crystal, case, theory, remark, result
cyclo[CH(SiH3)CHCHCHCH] adsorbed on Ni/Si-terminated NiSi(010) (axes b < a < c), -, rev-vdW-DF2, -, "shortest Si-Ni distance (adsorbate Si, surface Ni) 2.31 Å; shortest H-Ni distance (adsorbate H, surface Ni) 1.58 Å; shortest C-Si distance (adsorbate C, surface Si) 1.93 Å; shortest C-Ni distance (adsorbate C, surface Ni) 2.15 Å; length of the longest Si-H bond within the adsorbed species 1.72 Å; adsorbate Si–C bond length 1.91 Å"
SiH3CH3 adsorbed on Ni-terminated δ-Ni2Si(100) (axes b < a < c) precovered with 5.7 CO per nm², 1.05 nm² cell, rev-vdW-DF2, "the layer rearranges into a higher form than its reference, and a lower one may exist", "shortest Si-Ni distance (adsorbate Si, surface Ni) 2.29 Å; shortest H-Ni distance (adsorbate H, surface Ni) 1.56 Å; length of the longest C-H bond within the adsorbed species 1.10 Å; adsorbate C–Si bond length 1.87 Å; length of the longest Si-H bond within the adsorbed species 1.77 Å"